| Crystal | Space group | System | Theory | Remark | Atomic volume [A^3/atom] |
|---|---|---|---|---|---|
| NiPd | P4/nmm, No. 129 | 2 + 2 superlattice | MEAM (force field) | - | 13.0 |
| MnPtTeSe | Pmma, No. 51 | 1 + 1 superlattice | PET-OMat-S (machine-learned potential) | not the ground state; doubtful: it relaxed to a cell whose proportions differ from the given one's by over 8% | 21.7 |
| CdHgSe2 | P3m1 | 3 + 3 superlattice | PBEsol | - | 28.6 |
| SnGeS2Se2 | P3m1 | 1 + 1 superlattice | PET-MAD-S 1.6+D3(BJ) (machine-learned potential) | - | 22.8 |
| GeSi3 | P3m1 | - | GFN1-xTB (tight binding) | - | 22.6 |
| CdHgZn₂Se₂Te₂ | Pmm2, No. 25 | 2 + 2 superlattice | Stillinger-Weber (force field) | - | 28.0 |
| MAX-phase niobium gallium carbide | - | - | PET-OMat-S (machine-learned potential) | - | 14.8 |
| SnGeTeSe | Cm, No. 8 | 2 + 2 superlattice | PBE | - | 28.4 |
| Cd₃ZnS₂Se₂ | Pm, No. 6 | - | PET-MAD-S 1.6 (machine-learned potential) | - | 25.4 |
| InGaSeS | Pm, No. 6 | 1 + 1 superlattice | PET-OMAD-S (machine-learned potential) | - | 22.6 |
| PbSiGe2 | R3m | - | PET-OMAD-S (machine-learned potential) | - | 26.1 |
| CoNiSi₂Ge₂ | R3m, No. 160 | 4 + 4 superlattice | LDA | - | 13.3 |